First-principles data

With MEAM (force field), we obtain for Co₂Fe₂Ni₅ in C2/m a G_Hill of 83.16 GPa, an E_Hill of 218.2 GPa, a VRH Poisson's ratio of 0.312, a polycrystalline P-wave velocity of 5.953 km s⁻¹, a transverse elastic wave velocity in the polycrystal of 3.111 km s⁻¹ and a θ_D from the mean sound velocity of 462.7 K.